crystal  space group  case  theory  result
CeThO4  I41/amd  -  r²SCAN  cell volume per atom 14.0 Å^3/atom
Li$_2$NbPN$_4$  Pc  -  r²SCAN  net magnetic moment μ 0.00 μ_B/atom
Ba$_5$Ti$_3$O$_{10}$(O$_2$)  P4/nmm  -  r2SCAN+rVV10  shear modulus 59 GPa; Young's modulus E 149 GPa
Zr$_2$Si  I4/mcm  (312) facet  r2SCAN+rVV10  E$_{vac}$ − E$_F$ 3.77 eV